First-principles data

AsGa (F4̄3m), [110] compression with full transverse and shear relaxation | r²SCAN | interatomic distance of the most elongated Ga-As neighbor pair at 0% strain in compression: 2.455 Å | interatomic distance of the most elongated Ga-As neighbor pair at 0.8% strain in compression: 2.455 Å | interatomic distance of the most elongated Ga-As neighbor pair at 2% strain in compression: 2.453 Å | interatomic distance of the most elongated Ga-As neighbor pair at 4% strain in compression: 2.452 Å | interatomic distance of the most elongated Ga-As neighbor pair at 6% strain in compression: 2.448 Å | interatomic distance of the most elongated Ga-As neighbor pair at 8% strain in compression: 2.445 Å